First-principles data

Calculations on Y2WO6 [P212121] with DFT (r2SCAN) yield a net magnetic moment μ of 0.00 μB/atom.

With r²SCAN+rVV10, we obtain for CsWOF$_{6}$ [Cm, #8] a crystallographic density D$_{x}$ of 5.04 g/cm3, a signed distance to the hull of all other phases (positive above) of 55 meV/atom and a cohesive energy of 4.73 eV/atom.

With DFT (r2SCAN), we obtain for cubic perovskite KBiO3 [Pm-3m] a formation energy per atom of -1.22 eV/atom.

With DFT (r2SCAN), we obtain for NaNiGa2Al4 [P4/mmm] an electron-phonon resistivity at 300 K along the direction of highest conductivity of 8.83 micro-ohm cm, a resistivity anisotropy ρ$_{max}$/ρ$_{min}$ of 2.01, an electrical resistivity due to phonon scattering at 77 K, calculated with Ziman's formula and the r2SCAN functional of 1.30 micro-ohm cm, a temperature coefficient of the phonon-limited resistivity at 300 K in r2SCAN of 0.385 % per K, a Drude momentum relaxation time at T = 300 K calculated with r²SCAN of 13.6 fs and an intraband plasma energy at the r2SCAN level of 5.83 eV.

Calculations on TiS [I4$_{1}$md, #109] with DFT (r2SCAN) yield an incompressibility of 150 GPa.

Calculations on LaSm$_{2}$Th$_{4}$N$_{7}$ [P6$_{3}$/mmc, #194] with r²SCAN, from the optical spectrum yield an intraband plasma energy ħω_p of 3.76 eV.

With DFT (r2SCAN), we obtain for the (221) surface of Ni3GaH [Pm-3m] (no spin) a specific surface energy of 1.98 J/m².

With Boltzmann equation in r²SCAN+U, we obtain for MgNiO$_{2}$ [R$\bar{3}$m, #166] (temperature: 300, grain: 20) a mean relative phonon linewidth at 300 K (BTE, r2SCAN+U) of 1.07 % and a wave-like tunneling fraction of the lattice thermal conductivity at 300 K from the Boltzmann transport equation with r2SCAN+U of 0.99 %.

Calculations on CsLiCu$_{2}$Se$_{3}$ [P4$_{2}$/mmc, #131] with DFT (r2SCAN) yield a crystallographic density D$_{x}$ of 5.09 g/cm3, a signed distance to the hull of all other phases (positive above) of 56 meV/atom, a cohesive energy of 3.25 eV/atom and a total DOS at the Fermi energy of 0.66 per eV per atom.

Calculations on Ca$_{4}$TlPb$_{3}$ [Cmmm, #65] with DFT (r2SCAN) yield a net magnetic moment μ of 0.00 μB/atom.

With DFT (r2SCAN), we obtain for MgTi$_{4}$B$_{4}$N$_{3}$ [P$\bar{3}$m1, #164] a calculated energy band gap of 0.00 eV.

With DFT (r2SCAN), we obtain for Ca$_{2}$AuIn$_{8}$ [P4/mmm, #123] a formation energy per atom of -0.38 eV/atom.

With DFT (r2SCAN), we obtain for a (11$\bar{2}$0) slab of HfTi$_{4}$Mo$_{3}$ [R$\bar{3}$m, #166] a work function of 4.34 eV.

Calculations on MgAlCrO$_{4}$ spinel [Imma, #74] with r²SCAN+U yield an energy release (−ΔE) for reaction with water ice of 0.15 eV per molecule.

With DFT (r2SCAN), we obtain for a (0 1 0) slab of Ca$_{2}$SnO$_{4}$ [Pmc2$_{1}$, #26] a specific surface energy of 1.38 J/m².

With DFT (r2SCAN), we obtain for a (1 0 9) slab of Sr$_{7}$Bi$_{2}$F$_{10}$ [I4/mmm, #139] a work function of 2.53 eV.

Calculations on Ti2NbH7 [P-3m1] with a learned potential, harmonic, on a structure that the potential relaxed and DFT didn't yield a lowest Γ-point optical phonon frequency from a machine-learned potential (negative if imaginary) of 135 cm⁻¹, a maximum phonon frequency at Γ from a machine-learned interatomic potential (no NAC) of 1549 cm⁻¹, a lowest vibrational wavenumber among modes that double the unit cell (machine-learned force field, negative when imaginary) of -48 cm⁻¹, a most negative phonon frequency (MLIP, 0 if no imaginary modes) of -48 cm⁻¹ and a phonon ω$_{max}$ (MLIP) of 1581 cm⁻¹.

Calculations on stannite Cu$_{2}$HgSiTe$_{4}$ [I$\bar{4}$2m, #121] (temperature: 600, bands: hse06, carriers: electrons, doping: 19) with perturbation theory (r²SCAN) yield an AMSET input high-frequency relative permittivity of 13.9.

With DFT (r2SCAN), we obtain for a (1 0 2) slab of ZnMnS$_{2}$ [I$\bar{4}$2d, #122] a specific surface energy of 0.59 J/m².

With r²SCAN+rVV10, we obtain for ZnCo$_{2}$Se$_{4}$ [P3m1, #156] a formation energy per atom of -0.33 eV/atom.

Measurements on PbNb2O6 (phase not stated) find a density of 6.6 g/cm³ (298 K). With DFT (r2SCAN), we obtain for PbNb2O6 [Pbcn] a crystallographic density D$_{x}$ of 6.59 g/cm3, a signed distance to the hull of all other phases (positive above) of 14 meV/atom and a cohesive energy of 6.23 eV/atom.

Calculations on BiCdO$_{3}$ [R3, #146] with r²SCANh yield a calculated energy band gap of 1.83 eV.

Calculations on SiC3 [P63mc] with DFT (r2SCAN) yield a maximum thickness-extensional electromechanical coupling k_t² of 0.0 %, a maximum longitudinal piezoelectric strain coefficient of 1.3 pC/N, a maximum longitudinal piezoelectric constant e$_{33}$ of 0.12 C m⁻², a max. clamped-film piezoelectric constant e31,f of 0.20 C m⁻², a maximum longitudinal piezoelectric voltage coefficient of 18.4 mV m/N and a max. harvester FoM e$_{31}$,f²/ε of 0.6 GPa.

Calculations on In$_{4}$Te$_{2}$S [R$\bar{3}$m, #166] with hybrid DFT (HSE06) yield a calculated energy band gap of 0.00 eV.

Calculations on AcHO [Pnma] with hybrid DFT (HSE06) yield a calculated energy band gap of 4.68 eV.

Experimentally, PbBi2S4 (galenabismuthite, Pnma) has a density of 7.04 g/cm³ (298 K). With DFT (r2SCAN), we obtain for PbBi$_{2}$S$_{4}$ [R$\bar{3}$m, #166] (no spin) a crystallographic density D$_{x}$ of 6.61 g/cm3 and a cohesive energy of 3.20 eV/atom.

Calculations on CdBe2Te3 [Cc] with r²SCAN+rVV10 yield an incompressibility of 53 GPa.

Calculations on Tl$_{4}$TiO$_{4}$ [Pnma, #62] with r²SCAN+rVV10 yield a volume per atom of 23.1 Å³ per atom.

Calculations on half-Heusler ZrPdGe [F$\bar{4}$3m, #216] (carriers: holes) with a model fitted to full electron-phonon transport (PBEsol, on bands fitted to HSE06's, with spin-orbit coupling) yield a maximum p-type power factor (direction-averaged, from a model fitted to full matrix elements) of 31 μW/(cm K²).

With DFT (r2SCAN), we obtain for Ti$_{5}$HgB$_{8}$ [R$\bar{3}$m, #166] an electrical resistivity at 300 K of 20.8 micro-ohm cm.

With DFT (r2SCAN), we obtain for a (0001) slab of ordered Sn$_{0.5}$Ge$_{0.5}$Te [P6$_{3}$mc, #186] a specific surface energy of 0.04 J/m².

With DFT (r2SCAN), we obtain for a (11$\bar{2}$0) slab of Cu$_{3}$Mg$_{2}$SbO$_{6}$ [R$\bar{3}$c, #167] a specific surface energy of 1.10 J/m².